First-principles data

Compound	System	Theory	Remark	Isotropic ⁶⁹Ga hyperfine coupling a [MHz]	Axial ⁶⁹Ga hyperfine coupling b (A∥ = a + 2b) [MHz]
gallium(III) nitride (GaN)	Mn–S defect pair (Mn_Ga–S_N), charge 0, spin 5/2, about Cs symmetry, nucleus: Ga with 3 N at 1.91 to 1.92 Å and 1 S at 2.23 Å, 3.72 Å from the atom with the most spin, mean of 2 alike	DD-PBE0 on HSE06 geometries	the isotropic part lacks core polarization	3.87	0.52